Simulation summary

wurtzite ZnO in P63mc, Cu on Zn's site next to a vacancy of Zn | r2SCAN | (+/0) thermodynamic transition level above the valence band edge: -0.14 eV | acceptor ionization energy (0/-): 0.22 eV | (-/2-) thermodynamic transition level above the valence band edge: 0.84 eV
HgCd7Te8 in F-43m, interstitial Te | HSE06 | (2+/+) thermodynamic transition level above the valence band edge: 0.25 eV | (2+/+) thermodynamic transition level below the conduction band edge: 1.03 eV | (+/0) thermodynamic transition level above the valence band edge: 0.30 eV | donor ionization energy (+/0): 0.97 eV